Relaxed structures from a DFT study of Rh on Si's site at the Frank partial of vacancy type in Si (Fd-3m)

They can include metastable forms and reference structures, such as a clean host or a free molecule. Learned potentials proposed many of the starting structures, and made any amorphous part.

The defect in the dipole's cell (RhSi615, net moment 1 μB), relaxed in r2SCAN:
616
Lattice="21.269 -20.057 -2.2998 19.0102 20.057 1.6686 0 0 15.3992" pbc="T T T"
Si 31.859 -7.046 -0.555
Si 34.037 -6.045 -0.586
Si 34.049 -3.65 -0.612
Si 29.589 -3.132 -0.611
Si 36.285 -2.792 -0.621
Si 23 -13.384 -0.361
Si 23.03 -11.031 -0.365
Si 29.711 -10.591 -0.445
Si 25.257 -10.155 -0.393
Si 25.29 -7.794 -0.393
Si 20.737 -7.296 -0.356
Si 27.479 -6.785 -0.432
Si 20.728 -4.989 -0.35
Si 27.508 -4.406 -0.419
Si 22.928 -4.209 -0.359
Si 18.594 -1.13 -0.362
Si 18.444 -17.283 -0.34
Si 20.717 -16.528 -0.348
Si 20.745 -14.176 -0.342
Si 16.189 -13.327 -0.305
Si 16.204 -10.964 -0.297
Si 18.484 -10.342 -0.33
Si 18.499 -8.023 -0.337
Si 14.024 -6.883 -0.296
Si 14.039 -4.548 -0.33
Si 16.344 -4.168 -0.343
Si 22.75 -1.93 -0.287
Si 11.77 -9.719 -0.202
Si 11.735 -7.33 -0.168
Si 24.857 -1.107 -0.214
Si 7.377 -6.052 -0.093
Si 24.83 1.159 -0.116
Si 7.402 -3.636 -0.047
Si 9.669 -2.885 -0.049
Si 2.823 -0.392 0.042
Si 27.108 1.388 0.042
Si 7.314 0.436 0.13
Si 9.551 -0.347 0.241
Si 30.735 0.364 1.08
Si 32.969 -0.426 1.191
Si 30.733 -3.88 1.321
Si 32.915 -2.863 1.309
Si 13.18 -1.367 1.277
Si 39.71 -0.391 1.303
Si 37.463 0.388 1.279
Si 30.719 -6.312 1.372
Si 15.457 -1.133 1.436
Si 30.621 2.903 1.366
Si 32.891 3.651 1.362
Si 32.925 6.071 1.403
Si 26.37 -13.254 1.538
Si 26.397 -10.876 1.526
Si 28.575 -9.873 1.486
Si 28.613 -7.482 1.48
Si 24.124 -7.132 1.54
Si 26.31 -3.851 1.532
Si 15.431 1.132 1.534
Si 28.56 7.347 1.479
Si 28.535 9.735 1.508
Si 21.866 -17.293 1.574
Si 24.123 -16.492 1.568
Si 17.323 -14.129 1.612
Si 24.144 -14.128 1.56
Si 19.6 -13.425 1.588
Si 19.627 -11.085 1.59
Si 21.879 -10.314 1.564
Si 15.115 -10.099 1.636
Si 21.899 -7.981 1.564
Si 15.111 -7.754 1.624
Si 17.399 -7.242 1.591
Si 17.419 -4.944 1.582
Si 24.122 -4.804 1.556
Si 19.636 -4.223 1.578
Si 12.97 -3.655 1.593
Si 19.605 -1.917 1.571
Si 21.746 -1.143 1.634
Si 17.537 1.958 1.61
Si 26.251 4.569 1.646
Si 26.271 6.902 1.609
Si 24.153 10.982 1.585
Si 24.118 13.341 1.615
Si 12.842 -10.651 1.707
Si 26.064 -1.564 1.717
Si 21.694 1.158 1.686
Si 17.359 4.238 1.685
Si 23.946 4.193 1.663
Si 12.772 4.423 1.742
Si 19.557 5.028 1.679
Si 19.547 7.338 1.693
Si 14.986 7.809 1.718
Si 21.783 8.082 1.683
Si 15.008 10.166 1.719
Si 21.883 10.419 1.7
Si 17.238 11.042 1.701
Si 17.279 13.388 1.687
Si 19.548 14.135 1.676
Si 19.577 16.504 1.683
Si 21.843 17.278 1.661
Si 8.424 -7.001 1.818
Si 10.666 -6.371 1.783
Si 10.667 -3.952 1.833
Si 23.835 1.923 1.788
Si 12.797 6.801 1.757
Si 10.56 10.605 1.769
Si 3.98 -3.571 1.907
Si 6.252 -2.813 1.896
Si 3.997 2.795 1.943
Si 10.692 3.147 1.934
Si 6.231 3.66 1.935
Si 6.24 6.056 1.911
Si 8.417 7.06 1.879
Si 6.198 -0.396 2.028
Si 27.681 0.138 2.025
Si 3.962 0.4 1.978
Si 10.567 0.681 2.224
Si 29.717 -0.665 2.948
Si 12.605 -0.119 3.145
Si 34.086 0.402 3.142
Si 34.049 -3.65 3.238
Si 29.59 -3.132 3.239
Si 36.284 -2.791 3.229
Si 36.321 -0.397 3.192
Si 31.858 -7.046 3.296
Si 34.036 -6.045 3.264
Si 34.034 2.816 3.27
Si 36.305 3.563 3.26
Si 29.624 3.97 3.333
Si 31.872 7.017 3.344
Si 29.71 -10.591 3.406
Si 27.479 -6.786 3.418
Si 27.509 -4.407 3.432
Si 16.452 -1.899 3.382
Si 29.628 6.389 3.38
Si 18.445 -17.284 3.509
Si 20.717 -16.528 3.502
Si 20.745 -14.176 3.508
Si 23 -13.384 3.489
Si 16.189 -13.326 3.545
Si 23.03 -11.031 3.485
Si 18.485 -10.343 3.52
Si 25.257 -10.155 3.457
Si 18.5 -8.023 3.513
Si 25.29 -7.794 3.457
Si 20.738 -7.296 3.493
Si 20.729 -4.989 3.499
Si 14.038 -4.549 3.52
Si 16.343 -4.169 3.506
Si 22.928 -4.21 3.491
Si 18.593 -1.132 3.487
Si 18.541 1.169 3.538
Si 14.22 1.584 3.454
Si 25.184 7.773 3.539
Si 25.196 10.117 3.522
Si 27.466 10.667 3.453
Rh 20.576 11.027 3.508
Si 22.97 14.113 3.548
Si 16.204 -10.963 3.553
Si 14.023 -6.884 3.554
Si 22.75 -1.93 3.563
Si 24.857 -1.106 3.637
Si 20.682 1.944 3.601
Si 27.32 3.675 3.573
Si 13.97 3.869 3.642
Si 20.65 4.251 3.595
Si 16.157 4.822 3.619
Si 22.869 4.965 3.587
Si 16.147 7.149 3.638
Si 22.894 7.262 3.576
Si 18.371 8.014 3.617
Si 13.906 13.265 3.637
Si 20.718 13.308 3.581
Si 16.135 14.134 3.613
Si 16.158 16.496 3.604
Si 18.419 17.286 3.596
Si 11.769 -9.719 3.651
Si 11.735 -7.331 3.683
Si 24.83 1.16 3.735
Si 11.662 7.497 3.694
Si 11.693 9.887 3.689
Si 18.326 10.35 3.668
Si 13.87 10.889 3.651
Si 7.37 -6.057 3.76
Si 7.398 -3.639 3.804
Si 9.666 -2.888 3.8
Si 9.557 6.326 3.803
Si 2.822 -0.393 3.889
Si 0.577 0.385 3.866
Si 27.109 1.387 3.892
Si 7.366 2.874 3.863
Si 9.546 3.894 3.853
Si 7.314 0.436 3.978
Si 9.55 -0.349 4.09
Si 30.735 0.364 4.93
Si 32.969 -0.426 5.041
Si 13.178 -1.368 5.127
Si 39.71 -0.395 5.148
Si 37.463 0.387 5.128
Si 30.719 -6.312 5.222
Si 30.733 -3.88 5.171
Si 32.915 -2.863 5.16
Si 30.621 2.903 5.216
Si 32.891 3.652 5.212
Si 28.575 -9.873 5.338
Si 28.613 -7.482 5.331
Si 15.456 -1.136 5.286
Si 32.925 6.071 5.253
Si 28.559 7.348 5.331
Si 21.865 -17.294 5.423
Si 24.122 -16.493 5.418
Si 24.144 -14.128 5.41
Si 19.6 -13.426 5.438
Si 26.37 -13.254 5.388
Si 19.628 -11.086 5.439
Si 26.397 -10.876 5.377
Si 21.88 -10.314 5.414
Si 21.899 -7.981 5.414
Si 17.399 -7.243 5.441
Si 24.124 -7.132 5.39
Si 17.419 -4.944 5.432
Si 24.122 -4.804 5.406
Si 19.636 -4.224 5.428
Si 26.31 -3.851 5.382
Si 12.969 -3.657 5.443
Si 19.605 -1.917 5.421
Si 15.429 1.129 5.383
Si 28.533 9.736 5.362
Si 21.776 10.415 5.378
Si 24.081 10.979 5.439
Si 17.324 -14.129 5.461
Si 15.115 -10.099 5.486
Si 15.111 -7.754 5.474
Si 21.746 -1.143 5.484
Si 21.694 1.157 5.535
Si 17.535 1.954 5.459
Si 17.356 4.232 5.532
Si 23.945 4.193 5.512
Si 26.251 4.569 5.496
Si 19.554 5.015 5.522
Si 26.269 6.903 5.458
Si 19.541 7.322 5.524
Si 21.769 8.077 5.471
Si 24.108 13.338 5.467
Si 17.273 13.388 5.536
Si 19.544 14.136 5.491
Si 19.574 16.503 5.505
Si 21.841 17.277 5.505
Si 12.842 -10.651 5.557
Si 10.664 -6.373 5.633
Si 26.064 -1.564 5.567
Si 23.835 1.923 5.64
Si 12.769 4.421 5.592
Si 12.792 6.798 5.609
Si 14.979 7.806 5.572
Si 14.971 10.163 5.589
Si 10.559 10.605 5.622
Si 17.182 11.042 5.575
Si 8.421 -7.001 5.669
Si 10.665 -3.954 5.683
Si 6.252 -2.807 5.745
Si 8.417 7.06 5.73
Si 3.981 -3.56 5.756
Si 3.961 0.4 5.826
Si 3.997 2.796 5.792
Si 10.69 3.146 5.785
Si 6.231 3.659 5.785
Si 6.24 6.056 5.76
Si 6.198 -0.393 5.878
Si 27.681 0.138 5.875
Si 10.566 0.68 6.073
Si 29.717 -0.665 6.798
Si 36.322 -0.396 7.042
Si 12.605 -0.119 6.995
Si 34.086 0.402 6.992
Si 31.858 -7.046 7.147
Si 34.037 -6.043 7.116
Si 34.05 -3.649 7.089
Si 29.59 -3.131 7.089
Si 36.286 -2.79 7.08
Si 34.034 2.817 7.12
Si 36.305 3.564 7.109
Si 16.452 -1.899 7.231
Si 29.623 3.97 7.183
Si 29.628 6.389 7.23
Si 31.872 7.017 7.194
Si 23 -13.385 7.339
Si 23.03 -11.031 7.335
Si 29.706 -10.591 7.26
Si 25.257 -10.155 7.307
Si 25.29 -7.794 7.307
Si 20.738 -7.296 7.343
Si 27.479 -6.785 7.268
Si 20.729 -4.989 7.349
Si 27.508 -4.406 7.283
Si 22.928 -4.21 7.34
Si 18.593 -1.132 7.336
Si 14.22 1.585 7.303
Si 27.448 10.669 7.298
Si 18.444 -17.281 7.36
Si 20.717 -16.529 7.352
Si 20.746 -14.177 7.358
Si 16.19 -13.327 7.395
Si 16.206 -10.964 7.402
Si 18.486 -10.343 7.369
Si 18.5 -8.023 7.363
Si 14.023 -6.884 7.404
Si 14.038 -4.549 7.37
Si 16.343 -4.169 7.356
Si 22.75 -1.93 7.413
Si 18.541 1.169 7.388
Si 27.319 3.676 7.423
Si 20.648 4.25 7.442
Si 22.86 4.984 7.425
Si 22.877 7.289 7.408
Si 25.173 7.776 7.383
Si 25.171 10.118 7.366
Si 20.65 11.098 7.374
Si 20.684 13.432 7.427
Si 22.963 14.134 7.398
Si 18.422 17.279 7.437
Si 11.763 -9.719 7.498
Si 11.734 -7.331 7.532
Si 24.856 -1.107 7.488
Si 20.682 1.943 7.45
Si 13.971 3.87 7.492
Si 16.16 4.823 7.467
Si 16.155 7.15 7.485
Si 11.659 7.496 7.547
Si 18.381 7.999 7.457
Si 11.681 9.886 7.549
Si 18.394 10.331 7.455
Si 13.852 10.889 7.518
Si 13.904 13.266 7.489
Si 16.133 14.137 7.464
Si 16.158 16.498 7.454
Si 7.363 -6.058 7.609
Si 9.665 -2.889 7.65
Si 24.83 1.159 7.585
Si 7.396 -3.639 7.653
Si 2.824 -0.387 7.74
Si 0.576 0.384 7.715
Si 27.108 1.388 7.742
Si 7.366 2.874 7.714
Si 9.546 3.894 7.703
Si 9.555 6.326 7.654
Si 7.314 0.437 7.829
Si 9.549 -0.349 7.941
Si 30.735 0.364 8.78
Si 32.97 -0.425 8.892
Si 30.734 -3.879 9.021
Si 32.915 -2.862 9.01
Si 13.178 -1.368 8.977
Si 39.708 -0.385 9.002
Si 37.461 0.391 8.979
Si 30.719 -6.311 9.073
Si 15.456 -1.136 9.136
Si 30.621 2.903 9.066
Si 32.891 3.651 9.062
Si 32.925 6.07 9.102
Si 26.369 -13.254 9.238
Si 26.394 -10.876 9.228
Si 28.571 -9.873 9.189
Si 28.612 -7.482 9.181
Si 24.124 -7.132 9.239
Si 26.309 -3.85 9.232
Si 15.429 1.13 9.233
Si 28.554 7.35 9.178
Si 28.524 9.737 9.207
Si 21.865 -17.295 9.276
Si 24.122 -16.493 9.269
Si 17.324 -14.129 9.312
Si 24.143 -14.128 9.261
Si 19.6 -13.425 9.287
Si 19.627 -11.086 9.289
Si 21.88 -10.314 9.264
Si 15.116 -10.099 9.333
Si 21.898 -7.981 9.264
Si 15.112 -7.754 9.323
Si 17.4 -7.242 9.291
Si 17.419 -4.944 9.282
Si 24.121 -4.803 9.256
Si 19.636 -4.223 9.277
Si 12.969 -3.656 9.293
Si 19.605 -1.917 9.271
Si 21.746 -1.143 9.334
Si 17.536 1.953 9.309
Si 26.246 4.572 9.344
Si 26.262 6.906 9.306
Si 21.783 8.046 9.348
Si 21.797 10.362 9.32
Si 24.08 10.978 9.299
Si 24.098 13.339 9.316
Si 12.844 -10.651 9.402
Si 26.063 -1.563 9.418
Si 21.693 1.158 9.385
Si 17.356 4.232 9.382
Si 23.938 4.204 9.355
Si 12.773 4.424 9.441
Si 19.556 5.011 9.372
Si 19.544 7.317 9.377
Si 14.989 7.81 9.418
Si 15.02 10.169 9.421
Si 17.252 11.042 9.392
Si 17.282 13.393 9.383
Si 19.538 14.18 9.358
Si 19.568 16.53 9.366
Si 21.841 17.286 9.357
Si 8.419 -7.001 9.517
Si 10.663 -6.373 9.482
Si 10.665 -3.954 9.533
Si 23.832 1.931 9.484
Si 12.799 6.802 9.457
Si 10.553 10.605 9.479
Si 3.982 -3.556 9.607
Si 6.252 -2.806 9.596
Si 3.997 2.797 9.643
Si 10.692 3.148 9.634
Si 6.231 3.661 9.635
Si 6.24 6.056 9.611
Si 8.416 7.06 9.581
Si 6.199 -0.392 9.728
Si 27.68 0.139 9.726
Si 3.962 0.404 9.678
Si 10.567 0.681 9.923
Si 29.716 -0.664 10.648
Si 12.605 -0.118 10.844
Si 34.087 0.402 10.842
Si 34.051 -3.65 10.938
Si 29.589 -3.131 10.939
Si 36.287 -2.791 10.929
Si 36.323 -0.397 10.892
Si 31.86 -7.046 10.995
Si 34.039 -6.045 10.964
Si 34.035 2.816 10.97
Si 36.306 3.563 10.96
Si 29.621 3.971 11.031
Si 31.87 7.017 11.043
Si 29.711 -10.591 11.105
Si 27.478 -6.786 11.118
Si 27.508 -4.407 11.132
Si 16.452 -1.899 11.081
Si 29.625 6.39 11.078
Si 27.449 10.667 11.15
Si 18.445 -17.284 11.209
Si 20.717 -16.528 11.203
Si 20.745 -14.176 11.208
Si 23 -13.384 11.189
Si 16.189 -13.326 11.244
Si 23.029 -11.031 11.185
Si 18.485 -10.342 11.219
Si 25.255 -10.155 11.157
Si 18.5 -8.023 11.213
Si 25.289 -7.794 11.157
Si 20.738 -7.295 11.193
Si 20.729 -4.988 11.199
Si 14.039 -4.548 11.219
Si 16.343 -4.169 11.206
Si 22.928 -4.208 11.191
Si 18.593 -1.132 11.187
Si 18.541 1.168 11.238
Si 14.221 1.586 11.153
Si 25.176 7.773 11.238
Si 25.173 10.116 11.218
Si 16.204 -10.963 11.251
Si 11.773 -9.719 11.343
Si 14.024 -6.883 11.253
Si 22.749 -1.928 11.263
Si 24.854 -1.099 11.336
Si 20.682 1.942 11.301
Si 27.316 3.678 11.271
Si 13.973 3.871 11.341
Si 20.648 4.248 11.295
Si 16.162 4.824 11.318
Si 22.865 4.971 11.286
Si 16.158 7.151 11.335
Si 22.886 7.269 11.274
Si 18.385 7.999 11.31
Si 18.404 10.331 11.314
Si 20.659 11.1 11.272
Si 13.91 13.265 11.337
Si 20.686 13.435 11.278
Si 16.139 14.134 11.313
Si 22.964 14.137 11.251
Si 16.16 16.497 11.304
Si 18.418 17.295 11.295
Si 11.736 -7.331 11.38
Si 24.827 1.169 11.434
Si 11.665 7.497 11.395
Si 11.702 9.887 11.391
Si 13.884 10.888 11.353
Si 7.366 -6.057 11.459
Si 7.398 -3.638 11.503
Si 9.666 -2.888 11.5
Si 9.559 6.327 11.504
Si 2.824 -0.387 11.59
Si 0.576 0.383 11.569
Si 27.106 1.39 11.591
Si 7.367 2.875 11.563
Si 9.547 3.895 11.553
Si 7.314 0.438 11.678
Si 9.55 -0.348 11.79
Si 30.735 0.364 12.629
Si 32.969 -0.426 12.741
Si 13.18 -1.366 12.827
Si 37.464 0.386 12.83
Si 30.72 -6.312 12.921
Si 30.733 -3.88 12.87
Si 32.915 -2.863 12.859
Si 39.711 -0.397 12.858
Si 30.621 2.904 12.915
Si 32.89 3.652 12.911
Si 28.575 -9.873 13.035
Si 28.613 -7.482 13.03
Si 15.457 -1.135 12.985
Si 32.925 6.071 12.951
Si 28.557 7.348 13.029
Si 28.539 9.735 13.05
Si 21.866 -17.293 13.125
Si 24.123 -16.492 13.118
Si 24.144 -14.128 13.111
Si 19.599 -13.425 13.137
Si 26.37 -13.254 13.087
Si 19.626 -11.085 13.139
Si 26.396 -10.876 13.076
Si 21.879 -10.314 13.114
Si 21.898 -7.981 13.113
Si 17.399 -7.242 13.141
Si 24.124 -7.132 13.089
Si 17.419 -4.943 13.132
Si 24.121 -4.804 13.105
Si 19.636 -4.223 13.127
Si 26.309 -3.85 13.08
Si 12.97 -3.655 13.143
Si 19.605 -1.916 13.121
Si 15.43 1.131 13.083
Si 17.323 -14.129 13.16
Si 15.115 -10.099 13.184
Si 15.111 -7.753 13.173
Si 21.746 -1.141 13.185
Si 21.693 1.16 13.237
Si 17.537 1.954 13.159
Si 17.357 4.233 13.233
Si 23.94 4.204 13.217
Si 26.248 4.57 13.196
Si 19.557 5.013 13.225
Si 26.266 6.903 13.158
Si 19.546 7.319 13.232
Si 21.786 8.046 13.208
Si 21.806 10.361 13.206
Si 24.089 10.979 13.156
Si 24.101 13.34 13.168
Si 17.284 13.394 13.236
Si 19.541 14.181 13.21
Si 19.57 16.531 13.217
Si 21.843 17.286 13.208
Si 12.843 -10.651 13.254
Si 10.668 -6.371 13.33
Si 26.063 -1.562 13.264
Si 23.833 1.931 13.341
Si 12.774 4.425 13.291
Si 12.802 6.803 13.307
Si 14.992 7.811 13.269
Si 15.027 10.17 13.273
Si 10.561 10.605 13.319
Si 17.261 11.043 13.252
Si 8.427 -7.001 13.365
Si 10.668 -3.951 13.383
Si 6.254 -2.805 13.446
Si 8.417 7.06 13.429
Si 3.984 -3.558 13.457
Si 3.961 0.401 13.529
Si 3.997 2.796 13.494
Si 10.693 3.149 13.484
Si 6.231 3.66 13.485
Si 6.24 6.056 13.46
Si 6.199 -0.392 13.577
Si 27.68 0.139 13.574
Si 10.568 0.682 13.772
Si 29.717 -0.664 14.497
Si 36.321 -0.398 14.742
Si 12.606 -0.117 14.694
Si 34.086 0.402 14.691
Si 34.034 2.816 14.82
Si 36.305 3.563 14.809
Si 16.453 -1.898 14.931
Si 29.623 3.97 14.881
Si 29.628 6.389 14.929
Si 31.872 7.017 14.893
Si 14.221 1.586 15.003
Si 27.477 10.668 14.991
Si 18.541 1.171 15.089
Si 27.319 3.676 15.122
Si 20.648 4.255 15.15
Si 22.863 4.982 15.146
Si 22.884 7.287 15.139
Si 25.18 7.773 15.09
Si 25.212 10.114 15.052
Si 20.69 13.435 15.129
Si 22.969 14.137 15.104
Si 20.682 1.947 15.153
Si 13.974 3.872 15.192
Si 16.163 4.826 15.169
Si 16.16 7.153 15.187
Si 11.663 7.497 15.243
Si 18.387 8.003 15.165
Si 11.696 9.887 15.238
Si 18.412 10.334 15.18
Si 13.875 10.889 15.197
Si 20.671 11.103 15.166
Si 13.908 13.265 15.186
Si 16.138 14.133 15.164
Si 16.161 16.495 15.155
Si 18.424 17.277 15.154
Si 0.578 0.385 15.418
Si 7.367 2.874 15.413
Si 9.547 3.894 15.402
Si 9.558 6.326 15.352
